Computed values

1. orthorhombic NiHfSi₂ (space group #25): PET-OMat-S (machine-learned potential) volume 14.9 Å³ per atom